Calculated properties

ZrTa2C3 in No. 12
functional: PBEsol
density of states within about 0.4 eV of the Fermi level: 0.294 states/eV per atom